Ga₄Te₃Se in P6̄m2, hexagonal | PBE+D3(BJ) | heat of formation -0.35 eV atom⁻¹
HfNb₃O₈ in Immm, orthorhombic | PBEsol | heat of formation -2.77 eV atom⁻¹
Mg2CdZnS4 in Pm | PBE+D3+SOC (remark: doubtful: it includes the strain energy of another functional's geometry) | heat of formation -1.22 eV atom⁻¹
CoPdGe₂ in P2₁, monoclinic | r2SCAN (remark: doubtful: it includes the strain energy of another functional's geometry) | heat of formation -0.08 eV atom⁻¹
Sn2GeS3 in P-3m1 | PBE | heat of formation -0.34 eV atom⁻¹
Ca₆As₂Cl₃Br₃ in P4̄m2, tetragonal | PBEsol | heat of formation -1.97 eV atom⁻¹
NaLaHfSnO6 in F-43m | PBE | heat of formation -2.62 eV atom⁻¹
WAsI in P6̄m2, hexagonal | PET-OMat-S (machine-learned potential) (remark: doubtful: it includes the strain energy of another functional's geometry) | heat of formation 0.51 eV atom⁻¹
tetragonal SrHfO₃ in I4/mcm, tetragonal | PBE | heat of formation -3.40 eV atom⁻¹; vs lab value: SrHfO3 (Pnma): formation enthalpy = -426.26 kcal/mol (298 K)
ZrC in P6₃/mmc, hexagonal, P63/mmc starting geometry | PBEsol | heat of formation -0.79 eV atom⁻¹; vs lab value: ZrC (Fm-3m): formation enthalpy = -196.65 kJ/mol (298 K)
Ga2SbAs in R3m | PBEsol | heat of formation -0.19 eV atom⁻¹
Mg₅ZnSe₆ in C2/m, monoclinic | LDA | heat of formation -1.07 eV atom⁻¹